Calculated properties

formula & space group & case & theory & remark & result \\
\hline
BiInTe & Pnma & - & r2SCAN+rVV10 & - & dω/dP of the highest-frequency phonon 3.6 cm-1/GPa; Gruneisen parameter of the highest phonon mode 0.43; minimum of −∂ln ω$_i$/∂ln V over modes with ω$_i$ ≥ 50 cm-1 -0.5; volumetric elastic modulus 21 GPa \\
NaIO$_2$F$_2$ & Cmcm, #63 & p-type conduction & r2SCAN with spin–orbit coupling & - & thermopower S with 1e+18 carriers/cm³ at 900 K 862 μV/K; thermopower S with 1e+19 carriers/cm³ at 900 K 664 μV/K; thermopower S with 1e+20 carriers/cm³ at 900 K 465 μV/K; thermopower S with 1e+21 carriers/cm³ at 900 K 265 μV/K \\
LiNi2P3O10 & P21/m & at 300 K & r2SCAN+U & - & median mean free path Λ of thermal energy carriers 40 nm; median v$_g$ of heat-carrying phonons 3.9 km/s; median phonon scattering time for heat-carrying modes 9.0 ps \\
CdZnSe2 & Pmn21 & - & r2SCAN+rVV10 and r2SCAN & signs depend on the cell's orientation & piezo coefficient d15 5.9 pC/N; piezo coefficient d24 6.8 pC/N; piezo coefficient d31 2.1 pC/N; piezo coefficient d32 2.6 pC/N; piezo coefficient d33 -4.6 pC/N \\
AgBiO$_2$ & P2$_1$/m, #11 & 600 K & r2SCAN+rVV10 & - & median mean free path Λ of thermal energy carriers 9.0 nm; median v$_g$ of heat-carrying phonons 1.8 km/s; median phonon scattering time for heat-carrying modes 5.6 ps \\
CaMn$_2$F$_6$ & P4$_2$/mnm, #136 & 300 K & r2SCAN+U & - & lattice contribution to the thermal conductivity along a within one grain of size 100 nm 3.5 W m-1 K-1; intragrain lattice thermal conductivity along b for a grain size of 100 nm 3.5 W m-1 K-1; grain-interior phonon thermal conductivity parallel to c at 100 nm grain size 4.7 W m-1 K-1 \\
NaZnHP$_2$O$_7$ & P$\bar{1}$, #2 & 300 K & r2SCAN & - & 100 × F$_{cubic}$/F$_{harmonic}$ at classical thermal displacements 13; percentage share of four-phonon interactions in the scattering of heat-conducting phonons 18; percentage of lattice thermal conductivity from wave-like tunnelling 27 \\
TaCrP & Pnma, #62 & - & r2SCAN & without LO-TO splitting & highest phonon wavenumber at q = 0 (without LO–TO splitting) 424 cm-1 \\